DFT results

rearranged form of amorphous InGaZnO4 with OH, then modified (added HF: 5.2 per nm²), recoil ejection of ZnF from the surface, kick along the outward normal to the group ZnF as a whole with ligands that it shared with its neighbours, which has 3 Zn-O, 1 Zn-F and 1 F-Zn bonds to the surface and whose Zn lies 3.80 Å below the highest atom, 1.16 nm² cell at 0 K by r2SCAN molecular dynamics (remark: not checked against measurements; may be off, as the trajectory didn't conserve energy well; a learned potential made the glass) → estimated outward translational kinetic energy of emitted ZnF2(OH2) far from the surface, given a recoil of 10.98 eV 0.01 eV